PBEsol on rescaled r2SCAN geometries gives a freestanding 2.96-nm-thick (110)-oriented thin film of Rh (#225) (conduction along [1-10] at 300 K, 22 atomic planes thick) (remark: not checked against measurements; functionals differ widely on its moments) a width-normalized ballistic conductance at ΔEF = -0.2 eV of 63.4 G₀/nm, a width-normalized ballistic conductance at ΔEF = -0.1 eV of 64.7 G₀/nm, a width-normalized ballistic conductance at ΔEF = +0.1 eV of 68.0 G₀/nm and a width-normalized ballistic conductance at ΔEF = +0.2 eV of 71.6 G₀/nm. DFT (r2SCAN) gives Ru (#225) (pure shear stress on the (001) plane in the [100] direction) a lowest vibrational frequency of a small supercell strained 3.5% in shear (rigid translations removed, imaginary shown as negative) of 2.60 THz. hybrid DFT (HSE06) gives a pair made of an Al atom occupying a Zr lattice site and a N atom occupying an O lattice site in m-ZrO2 (charge +3, spin 1/2, on the O site with 3 Zr at a mean 2.09 Å, about C1 symmetry, nucleus: Zr with 6 O at 2.01 to 2.28 Å and 1 N at 2.86 Å, 2.86 Å from the atom with the most spin) (remark: the isotropic part is numerically unsure by about 3 MHz; the isotropic part lacks core polarization) an A(⁹¹Zr) principal value (smallest in magnitude) of 0.34 MHz, a ⁹¹Zr hyperfine interaction tensor eigenvalue of second-largest magnitude of 5.61 MHz and a ⁹¹Zr principal hyperfine coupling constant of largest magnitude of 6.67 MHz. r2SCAN+rVV10 predicts that OH on the (0001) face of β-Si3N4 with surface densities of 6.0 nm⁻² Cl and 6.0 nm⁻² NH (associative (non-dissociative) adsorption at 0.67 nm⁻²) (remark: at best metastable, as a reacted form is lower in r2SCAN+rVV10) has a Bader net charge on the adsorbed molecule or its fragments of -0.16 e, an adsorbate-induced shift of the vacuum level of -0.21 eV and an absolute value of the Hirshfeld magnetic moment on the adsorbate of 0.77 Bohr magnetons. HSE06-D3(BJ) on r2SCAN+rVV10 geometries gives a bilayer of H-MoSeTe (Se-Mo-Te from the bottom) in AbA CaC stacking (bottom-up stacking notation, uppercase anions) (remark: not checked against measurements; sensitive to the layer spacing, which this method didn't relax) a ΔE relative to AbA BcB stacking of 14.74 meV per unit cell. DFT-PBEsol predicts that orthorhombic Pca2_1 ZrO2:Sr (3.12% of cation sites) with compensating vacancies on 1.56% and additional uncompensated vacancies on 1.56% of the O sites (σ = 0, Zr31SrO62 SQS (one configuration), monodomain, direction 1 = longest axis, direction 3 = +P defined from the fluorite structure) (remark: not checked against measurements) has a 33 component of the piezoelectric strain tensor d of -3.2 pm/V, a 31 component of the piezoelectric strain tensor d of -0.9 pm/V, a 32 component of the piezoelectric strain tensor d of -3.5 pm/V, a 15 component of the piezoelectric strain tensor d of -2.2 pm/V, a 24 component of the piezoelectric strain tensor d of 9.7 pm/V and a d33,f piezo coefficient of a clamped thin film (c-axis direction) of -4.67 pm/V. DFT-PBEsol gives the band of the rock of CH3 bonded to Si (the highest in wavenumber of 3 such; 3 modes per cell) at the reacting site before the step O-SiMe3* + SiH2(NEt2)2 → O-SiH2(NEt2)* + SiMe3(NEt2) (earlier: SiMe3(NMe2) binds at O-H and loses NMe2 as HNMe2) on α-cristobalite SiO2(101) with 4.9 single silanols per nm² (1.6 nm² cell) (remark: not checked against measurements; rough, from few k-points) a total in-plane IR intensity per cell (both components added) of 380 km/mol. DFT (r2SCAN) gives a Si dangling bond (backed by three O) with added Cl near the interface of SiO2 on Si0.75Ge0.25(001) strained to Si (3.6 Å from interface 2 on the amorphous SiO2 side) (remark: one site in one model; the site was built around H, so may be tight; a lower structure may be missing; not checked against measurements) a dissociation energy for release of a free Cl atom, defect charge q = 0 in both initial and final states of 5.01 eV, an E_bind(Cl) (relative to the isolated atom, εF at the VBM of Si0.75Ge0.25, positive if exothermic) of 5.01 eV, a binding energy with respect to free atomic chlorine for a mid-gap Fermi level in Si0.75Ge0.25 (positive means favourable) of 5.01 eV and an energy released on binding a free Cl atom with the Fermi level at the bottom of the Si0.75Ge0.25 conduction band of 5.01 eV. hybrid DFT (HSE06) predicts that N on O's site with added H near the interface of amorphous Al2O3 on amorphous InGa3Zn2O8 (6.3 Å into the amorphous InGa3Zn2O8 from interface 1) (remark: one site in one model; includes a wider rearrangement of the stack; an unsure charge correction; the passivant doesn't stay bonded at the defect; not checked against measurements) has a H binding energy relative to interstitial H 5.5 Å into a-InGa3Zn2O8, positive if bound, EF at the VBM of a-InGa3Zn2O8 of -0.13 eV and a H binding energy relative to interstitial H 5.5 Å into a-InGa3Zn2O8, positive if bound, EF at midgap of a-InGa3Zn2O8 of -0.13 eV. r2SCAN ΔSCF on r2SCAN+rVV10 geometries gives a surface Hf atom (bonded to 5 O and N, and to N of the adsorbate; 1.2 Å below the adsorbate-free surface's top heavy atom) beside intact adsorbed NH3 on monoclinic HfO2(001) after amination, with bridge-bonded NH2 at 3.8 nm⁻² and bridge-bonded OH at 3.8 nm⁻² (coverage 0.95 × 10¹⁴ cm⁻²) (remark: its lab check passed, but had no case like this; the surface is metastable, as it has a lower form; its calibration, in a metal, may not carry over; less sure for a transition metal in a compound) a Hf 4f7/2 binding energy (referenced to the vacuum level of the adsorbate-free surface, calibrated to one measured line) of 20.62 eV. r2SCAN+rVV10 predicts that a Ga dangling bond back-bonded to three N atoms near the interface of SiO2 on the polar faces of GaN (0.7 Å into the GaN from interface 1, the Ga face, (0001), of GaN against SiO2, total charge 0, reaction: among the atoms of Ga-F + H2O, a step that breaks Ga-O, Ga-F and O-H and forms Ga-O, Ga-O and F-H) (remark: one path at one site in one model; an end point may not be fully relaxed; may include a change elsewhere in the stack; not checked against measurements) has an initial-state energy EIS referenced to the isolated neutral passivated dangling bond and H2O(g) of -1.78 eV. r2SCAN+rVV10 predicts that La in place of Hf at the 180° domain wall on (010) in polar orthorhombic (Pca21) Hf0.5Zr0.5O2 (with the tetragonal pattern kept and the polar layers in register, cations ordered in planes that alternate along c, at -1% biaxial strain across the polar axis, charge -1, defect at (0, 0, 0) of the non-polar parent's cell, one defect per 53 Å² of wall) (remark: not checked against measurements; uncorrected for its images' field, which can attract the wall) has a magnitude of the energy change of the defect from one domain to the other of 0.000 eV. HSE06-D3(BJ)//r2SCAN+rVV10 predicts that the reaction Al(NH2)2* + F* → Al vacancy + AlF(NH2)2(g) at a top Al atom (originally bonded to 3 F and 3 O) on fluorinated α-phase Al2O3(0001) with 10.2 F per square nanometre (rebuilt surface, 1.37 nm² simulation cell) (remark: not checked against measurements; the surface has many rebuilt forms, and lower ones may exist) has an energy required for desorption of the etch product of 6.37 eV. HSE06-D3(BJ)//r2SCAN+rVV10 predicts that the reaction Al(NH2)2* + F* → AlF(NH2)2(g) at the added Al atom (originally bonded to 5 F) on α-AlF3(01-12) plus one AlF3 unit (surface area of 1.92 nm² per cell) (remark: not checked against measurements) has an energy required for desorption of the etch product of 4.38 eV. HISS predicts that Ga on Hf's site near the interface of amorphous HfO2 on amorphous InGaZn4O7 (1.0 Å into the amorphous HfO2 from interface 1, at a site bonded to 7 O) (remark: one site in one model; shallow levels aren't counted; includes a wider rearrangement of the stack) has an energetically favored charge state with the Fermi level at the top of the valence band of amorphous InGaZn4O7 of 1 e and a thermodynamically stable charge state for EF at the a-InGaZn4O7 CBM of -1 e. r2SCAN on HSE06 geometries predicts that Al on Hf's site next to interstitial H in HfZrO4 (Pc) (polar orthorhombic phase, Hf and Zr in alternate (001) planes, charge -1, spin 1/2, about C1 symmetry, nucleus: O with 2 Hf at 2.13 to 2.26 Å and 2 Zr at 2.15 to 2.21 Å, 2.21 Å from the atom with the most spin) (remark: this charge is never the stable one; the sign means little, as η is near 1) has an oxygen-17 quadrupole coupling constant (QCC) of 1.03 MHz. optB88-vdW//rev-vdW-DF2 predicts that the reaction AlH3(N(CH3)3)* → AlH3* + N(CH3)3* on Mo(110) precovered with 5.3 I per nm² (1.12 nm² cell) (remark: the same calculation in rev-vdW-DF2 missed its lab check on clean surfaces' barriers; it may split as it lands; the layer rearranges into a higher form than its reference, and a lower one may exist; no saddle, and the path may rise further) has an energy barrier of the proposed pathway from the adsorbed reactant of 1.67 eV. HSE06-D3//r2SCAN+rVV10 gives the SF6/Cu2O(111) adsorption system with a bare substrate (associative (non-dissociative) adsorption at 0.81 nm⁻²) (remark: not checked against measurements; at best metastable, as a reacted form is lower in r2SCAN+rVV10) an adsorption energy (negative if bound) of -0.33 eV. LAK with a full core hole on r2SCAN geometries predicts that an O atom (neighbours Zn at 1.96 Å (which has 4 O), In at 2.17 Å (6 O), In at 2.20 Å (6 O), In at 2.22 Å (6 O)) in amorphous In-Ga-Zn oxide (In:Ga:Zn = 2:1:3) (defect-free, quenched sample 1, 1 eV broadening, energy scale calibrated to ZnO's measured peak) (remark: such values missed their lab check; a learned potential made the glass) has an O K-edge absorption onset at a cross section of 0.25 Mb of 531.94 eV, an O K-edge XAS centroid (528–548 eV) of 538.28 eV, a 1st peak energy in O K-XANES (of 3 peaks) of 533.8 eV, an O K-edge XAS peak position (peak 2 of 3) of 539.2 eV and a position of the 3rd of 3 oxygen K-edge X-ray absorption peaks of 546.0 eV. DFT (r2SCAN) gives an O atom (bonded to 3 In and 1 Zn at 2.03 to 2.20 Å) in In-Zn-O in the amorphous phase (In:Zn at. ratio 2:1) (defect-free, melt-quenched sample 8) (remark: such values missed their lab check; a learned potential made the glass) a ¹⁷O QCC (C_Q) of -2.61 MHz and an EFG asymmetry parameter η of 0.56. LAK on r2SCAN geometries gives Ge-substituted ZnO (P63mc, Zn-site dopant fraction 6.25%, dopant concentration 2.6×10²¹ cm⁻³) (neutral dopant array, unrelaxed cell (undoped r2SCAN lattice), site symmetry m, SOC off) (remark: not checked against measurements) a calculated center of gravity of the in-gap impurity band relative to the valence-band maximum of 0.87 eV, a calculated energy of the in-gap impurity band bottom with respect to the valence band edge of 0.36 eV, a calculated E_max(in-gap impurity band) − Ev of 0.97 eV, an in-gap impurity band filling of 100 %, a projection of the in-gap impurity band onto the Ge atom of 26 % and a weight of the in-gap impurity band on the neighbors of Ge of 50 %. r2SCAN with half a core hole predicts that an O atom (of a hydroxyl; neighbours Zn at 2.11 Å (which has 4 O), In at 2.28 Å (6 O), In at 2.37 Å (6 O); H at 0.975 Å; 0.97 Å from the defect) at interstitial H (charge +1; as a hydroxyl; nearest metals Zn at 2.5 Å, Zn at 2.5 Å, In at 2.8 Å, In at 2.8 Å and Ga at 2.9 Å) in low-density amorphous InGaZnO4 (5.24 g/cm³) (remark: such values missed their lab check; a learned potential made the glass; includes a lasting rearrangement of the glass) has an O K-edge XAS onset shift vs. the same atom in the defect-free structure of 2.03 eV and an O K-edge absorption centroid shift relative to the same atom without the defect of 1.40 eV. DFT (r2SCAN) predicts that P on Ga's site in zinc-blende GaP (F-43m) (charge 0, C3v symmetry, local vibrational mode: the 2nd highest of 3, mostly of atoms other than the defect's P, 2-fold degenerate, in a phonon gap) (remark: its lab check passed, but had no case like this) has a harmonic wavenumber of 316 cm-1 and a harmonic vibrational frequency (64-site supercell, single k-point) of 318 cm-1. DFT-PBEsol predicts that a free-standing 2.98 nm thick (10-10) film of Co (P63/mmc) (28 atomic layers, both faces Co-terminated and cut 0.71 Å above the next layer) (remark: this method missed its lab check on elements' work functions) has a WF of 4.85 eV.